Computed values

The reaction Ga* + F* + CH4(g) → Ga(CH3)* + HF(g) at a top Ga atom (originally bonded to 5 F) on amorphous GaF3 (1.39 nm² cell) was studied in rev-vdW-DF2//r2SCAN+rVV10 (remark: not checked against measurements; one site of one small amorphous model), where its reaction energy of the ligand's uptake equals 0.26 eV.
Within ωB97M-V//r2SCAN+rVV10, the reaction Sn* + F* + Si(CH3)3(OCH3)(g) → Sn(OCH3)* + SiF(CH3)3(g) at a top Sn atom (originally bonded to 6 F) on SnF$_{4}$(001) surface (surface unit cell of 1.65 nm²) (remark: not checked against measurements) is found to have a reaction energy of the ligand's uptake of -0.48 eV.